Calculated properties

r2SCAN+SOC gives orthorhombic HfZr2Ta3N6 (hafnium zirconium tantalum nitride) in Pmm2, no. 25 (+1% biaxial strain in the (010) plane, other dimensions held) a density of states within about 0.4 eV of the Fermi energy of 0.349 states/eV per atom.

PBE predicts that BaPb3 in R-3m has a density of states within about 0.4 eV of the Fermi energy of 0.467 states/eV per atom.

PBE predicts that cubic Zr4Co7Ge6 (zirconium cobalt germanide) in Im-3m, no. 229 (+2.4% biaxial strain in the (111) plane) has a density of states within about 0.4 eV of the Fermi energy of 0.582 states/eV per atom, a strain energy Es of 17.35 meV/atom and a direction-averaged in-plane stress σip (positive for tension) of 7.614 GPa.

r2SCAN gives VPt2Si3 in Pmc21 (-2.4% biaxial strain in the (001) plane) a density of states within about 0.4 eV of the Fermi energy of 0.305 states/eV per atom, a strain energy Es of 20.61 meV/atom and a direction-averaged in-plane stress σip (positive for tension) of -9.938 GPa.

LAK gives cubic Pd3Al7 intermetallic in Im-3m, no. 229 a density of states within about 0.4 eV of the Fermi energy of 0.217 states/eV per atom.

r2SCAN gives cubic Ti2Ni intermetallic in Fd-3m, no. 227 (+2.4% uniaxial strain along [001]) a density of states within about 0.4 eV of the Fermi energy of 1.309 states/eV per atom.

LDA gives rhombohedral InBN2 in R32, no. 155 (at 12 GPa) a density of states within about 0.4 eV of the Fermi energy of 0.117 states/eV per atom.

revPBE predicts that In2AlN2As in Pm (+1.6% biaxial strain in the (010) plane) has a density of states within about 0.4 eV of the Fermi energy of 0.152 states/eV per atom.

PBEsol predicts that hexagonal Ta2AsP in P-6m2, no. 187 (P-6m2 order with 62% unlike pairs) has a density of states within about 0.4 eV of the Fermi energy of 0.186 states/eV per atom.

GFN1-xTB (tight binding) gives orthorhombic NbWMo2Se8 (niobium tungsten molybdenum selenide) in Pmm2, no. 25 a density of states within about 0.4 eV of the Fermi energy of 0.304 states/eV per atom.

PBE gives orthorhombic W5GeSi9 in Fmm2, no. 42 (-2.4% uniaxial strain along [010]) (remark: doubtful: the average over energy may be far from the value at the Fermi level itself, and can even change the other way) a density of states within about 0.4 eV of the Fermi energy of 0.154 states/eV per atom.

PBE+D3(BJ) gives orthorhombic AlB7P8 in Imm2, no. 44 (at 0.5 GPa) a density of states within about 0.4 eV of the Fermi energy of 0.056 states/eV per atom.

r2SCAN+rVV10 gives monoclinic Mo4SeTe7 in Pm, no. 6 a density of states within about 0.4 eV of the Fermi energy of 0.312 states/eV per atom.

LDA predicts that orthorhombic MgAuP (magnesium gold phosphide) in Pnma, no. 62 has a density of states within about 0.4 eV of the Fermi energy of 0.171 states/eV per atom.

PBE+D4 predicts that Ag5LiF6 in P-3m1 (-3% biaxial strain in the (0001) plane, other dimensions held) has a density of states within about 0.4 eV of the Fermi energy of 0.073 states/eV per atom.

r2SCAN predicts that orthorhombic TaWMo2S8 (tantalum tungsten molybdenum sulfide) in Pmm2, no. 25 has a density of states within about 0.4 eV of the Fermi energy of 0.211 states/eV per atom.